Computed values

| Formula | Space group | System | Method | Remark | Isotropic ⁶⁹Ga hyperfine coupling a [MHz] | Axial ⁶⁹Ga hyperfine coupling b (A∥ = a + 2b) [MHz] |
|---|---|---|---|---|---|---|
| wurtzite GaN | P63mc | Ca on Ga's site, charge 0, spin 1/2, about Cs symmetry, nucleus: Ga with 4 N at 1.93 to 1.96 Å, 1.96 Å from the atom with the most spin, mean of 2 alike | r2SCAN on HSE06 geometries | the isotropic part lacks core polarization; in a test radical the isotropic part was over 25% off the all-electron value | -90.1 | 2.16 |
| zinc-blende AsGa | F-43m | interstitial Fe (Fe_i), charge +1, spin 3/2, about C3v symmetry, nucleus: Ga with 4 As at 2.41 to 2.53 Å and 1 Fe at 2.56 Å, 2.56 Å from the atom with the most spin, mean of 3 alike | HSE06 | the isotropic part lacks core polarization | -14.0 | -1.25 |
| β-Ga2O3 | C2/m | Ge on Ga's site next to Ti on Ga's site, charge +1, spin 1/2, on the Ga site with 4 O at a mean 1.84 Å and the Ga site with 6 O at a mean 2.00 Å, about C1 symmetry, nucleus: Ga with 4 O at 1.83 to 1.87 Å, 3.43 Å from the atom with the most spin | HSE06 | rough, as it's sensitive to the k-mesh; the isotropic part lacks core polarization | 11.8 | 0.66 |